Simulation summary

1. Si0.5Ge0.5(100)-(2×1), with one Cl on each dimer atom, etch step (*Ge)2(*GeCl)SiCl + HCl(g) → (*Ge)(*GeCl)SiCl2 + *GeH (HCl breaking the Si-Ge back bond), at the Si that starts bonded to Cl at 2.04, Ge at 2.38, Ge at 2.39 and Ge at 2.46 Å, whose 2.38 Å bond breaks, 1.22 nm² cell: HSE06-D3(BJ)//r²SCAN+rVV10 (remark: r2SCAN+rVV10 missed its lab check on barriers; one random arrangement of the alloy) energy barrier from the adsorbed reactants to the transition state 1.75 eV, transition-state energy minus the sum of the isolated reactant energies 1.57 eV, Ea (reverse) 1.23 eV, overall reaction barrier, taken as the greatest climb from any state to one after it 1.75 eV
2. α-cristobalite SiO2(101) with 4.9 single silanols per nm², etch step (*O)2SiF2 + H2(g) → (*O)SiHF2 + *OH (H2 breaking the Si-O back bond; once the site has reacted with 1 HF), 1.63 nm² cell: RPBE//r²SCAN+rVV10 (remark: r2SCAN+rVV10 missed its lab check on barriers) energy barrier from the adsorbed reactants to the transition state 2.47 eV, transition-state energy minus the sum of the isolated reactant energies 2.48 eV, Ea (reverse) 1.47 eV
3. H-covered Si(110) surface, apart from the reacting sites, reaction F* + H* → HF(g) (recombinative desorption) at two bonded surface atoms (Si-F and Si-H), 1.25 nm² surface cell: HSE06-D3(BJ)//r²SCAN+rVV10 (remark: r2SCAN+rVV10 missed its lab check on barriers) E_act 3.01 eV, reverse activation energy from the adsorbed products 0.17 eV, overall reaction barrier, maximum energy rise from any state to a subsequent state, including product desorption 3.08 eV